Computed values

Within PBE+D3(BJ), monoclinic In₃Se₂S (Cm) (+2% biaxial strain in the (100) plane) is found to have a lattice parameter a of 20.02 Å, a b lattice parameter of 4.067 Å, a lattice constant c of 9.609 Å, a D_calc of 5.084 g/cm³, an average distance from each atom to its closest neighbor of 2.606 Å and a shortest In–neighbor distance in the first coordination shell of 2.542 Å.

Within GGA-PBEsol, rhombohedral SrAl₂ZrO₆ (R32) (remark: doubtful) is found to have a hole effective mass (harmonic mean over directions) of 1.913 mₑ.